Computed values

The reaction O-H* + Ru(dmbd)(CO)3 → O-Ru(CO)3(dmbd·H)* (Ru(dmbd)(CO)3 = tricarbonyl(2,3-dimethylbutadiene)ruthenium) at a full inhibitor layer of butylphosphonic acid (bound by BuPO3H2 + OH* → PC4H10O3* + H2O; 3.4 per nm²), less one molecule per cell, on a-SiO2 slab with 4.1 surface OH per nm² (1.45 nm² cell) was studied in r2SCAN+rVV10 (remark: an unconfirmed saddle; one patch of a glass that a learned potential made; the slab has a lower form), where its transition-state Bader charge of the reacting O atom equals -1.52 e, its transition-state Bader charge of the reacting H atom equals 0.27 e, its transition-state Bader charge of the reacting Ru atom equals 0.96 e and its transition-state Bader charge of the reacting C atom equals -0.22 e.